Formula; Space group; Case; Method; Remark; Result; experimental value
Al4PAsSb2; Amm2; C substituting for P, 1 in 4; r2SCAN; -; "calculated widest gap near the Fermi level 0.638 eV; calculated gap between filled and empty levels 0.000 eV"; -
monoclinic AlGa5NP5; #6; substitutional Cd on the Ga site (CdGa) (site 4 of 5), 1 of 10 replaced; HSE06; doubtful: the k-mesh, or the interpolation on it, may be too coarse; calculated widest gap near the Fermi level 0.591 eV; -
tetragonal NbGaBa2O6; #123; substitutional F on the O site (FO) (next to 1 Ga and 1 Nb), 1 of 24 replaced; HSE06; doubtful: the k-mesh, or the interpolation on it, may be too coarse; "calculated widest gap near the Fermi level 1.701 eV; net spin moment of the cell 0.500 μB; largest spin moment on one atom 0.132 μB"; -
orthorhombic Li2KAs; #59; -; N12-SX; -; "calculated widest gap near the Fermi level 1.341 eV; calculated gap between filled and empty levels 1.341 eV"; -
FrKCl2; R-3m; Na substituting for K, 1 in 7; HSE06; -; "calculated widest gap near the Fermi level 5.683 eV; calculated gap between filled and empty levels 5.683 eV"; -
tetragonal BiOBr; P4/nmm; neutral Br vacancy, 24-atom cell; HSEsol; -; "calculated widest gap near the Fermi level 2.583 eV; calculated gap between filled and empty levels 0.000 eV"; undoped BiOBr (P4/nmm): band gap 2.8 eV
monoclinic Sn4Ge3Si9; #6; -; HSE06; -; "calculated widest gap near the Fermi level 0.656 eV; calculated gap between filled and empty levels 0.656 eV"; -
ferroelectric LiNbO3; R3c; -; WC; -; "calculated widest gap near the Fermi level 3.450 eV; calculated gap between filled and empty levels 3.450 eV"; band gap 4.0 eV (trigonal)